First-principles data

Crystal, Case, Theory, Remark, Result
dissociative ionization of gaseous NF2Cl into NF2 + Cl⁺ + 2 e⁻ by electron impact, -, CCSD(T)//ωB97X-D3(BJ), not checked against measurements, thermodynamic energy threshold E_thr at 0 K 14.37 eV
"hydrogen-terminated silicon (100)-(2×1) with singly capped dimer atoms, modified by adding 0.8 × 10¹⁴ cm⁻² of HF", "recoil ejection of F from the surface, single trajectory, topmost F bonded to 1 surface Si atom and given 7.33 eV of kinetic energy along the outward normal, 1.18 nm² supercell, T = 0 K", r2SCAN molecular dynamics, -, ΔE_pot at 75.3 fs 5.86 eV